{"compound": "low-density amorphous InGaZnO4 (5.53 g/cm³)", "system": "O atom (bonded to 2 In and 1 Zn; 2.76 Å from the defect) at an O vacancy holding one H (charge -1; as H on metal; the missing O was bonded to 2 In and 1 Zn; nearest metals In at 2.0 Å, In at 2.1 Å, Zn at 2.7 Å, Zn at 3.5 Å and In at 3.6 Å)", "method": "r2SCAN", "remark": "such values missed their lab check; a learned potential made the glass; it may ionize in a larger cell; metals trap two of the electrons, and in HSE06 such forms are almost never as stable as charge +1", "quadrupole coupling C_Q of ¹⁷O [MHz]": 4.52, "field-gradient asymmetry η": 0.70}